YbAuIn [P-62m, no. 189], single tantalum impurity atom / DFT-r2SCAN (remark: it replaces Yb; with a chemical potential of -1.69 eV for the replaced atom) / enthalpy of solution from the pure element: 1.49 eV